Simulation summary

Calculations on an additional He atom in a-MoN (mean over cells, most stable site half filled in equilibrium with ideal He gas) with r2SCAN (remark: not checked against measurements; a learned potential made the glass) yield a log10 of the gas pressure in bar at 25 °C of 22.9, a log10 of the gas pressure in bar at 100 °C of 19.5 and a log10 of the gas pressure in bar at 400 °C of 13.5.